Computed values

TaInPI, sheet by rSCAN (remark: doubtful) → work function Φ 3.4 eV
TaIrTe₄, sheet, strained +1% along both in-plane axes by DFT (LDA) → work function Φ 4.8 eV
ordered TiSTe₀.₇₅Se₀.₂₅, sheet, strained +2.4% along both in-plane axes by DFT (LDA) → work function Φ 5.1 eV
GeGaSbTe₄, sheet by WC (remark: doubtful) → work function Φ 5.0 eV
ZrSnTe₄, sheet, strained -1% along both in-plane axes by revPBE → work function Φ 5.1 eV
VZrTiS₆, sheet by DFT (LDA) → work function Φ 6.1 eV
Ca₂FeO₃Cl, sheet, strained +1% along both in-plane axes by DFT-PBE → work function Φ 4.8 eV
VSe₂, sheet by DFT-PBEsol → work function Φ 5.0 eV
ordered W₀.₂₅Mo₀.₇₅Se₀.₂₅Te₁.₇₅, sheet, strained +1.5% along both in-plane axes by DFT-PBEsol (remark: doubtful) → work function Φ 4.6 eV
V2CO2, sheet by DFT-PBEsol → work function Φ 5.3 eV
HfSnSe₂Te₂, sheet by DFT-PBEsol (remark: doubtful) → work function Φ 5.5 eV
HfMoTe₄, sheet, strained +1.6% along both in-plane axes by hybrid DFT (HSE06) (remark: doubtful: the k-mesh, or the interpolation on it, may be too coarse) → work function Φ 5.5 eV